Computed values

| formula | symmetry | functional | remark | mixing energy relative to AlBNP and AlBNSb in the P3m1 structure [meV/atom] |
|---|---|---|---|---|
| Al3 B3 N3 P2 Sb1 | P31m, trigonal | DFT (LDA) | doubtful: it includes the strain energy of another functional's geometry | -5.488 |